DFT results

## rutile GeO2 (P42/mnm)
DFT-PBEsol results
crystallographic density D_x: 6.106 g/cc
mean nearest-neighbour distance: 1.890 angstrom
lattice parameter a: 4.435 angstrom
unit-cell parameter c: 2.893 angstrom
mean bond length at the Ge site for 6-fold coordination: 1.900 angstrom
lab value: density = 6.24 g/cm³ (tetragonal), a = 4.396, c = 2.863 Å (tetragonal)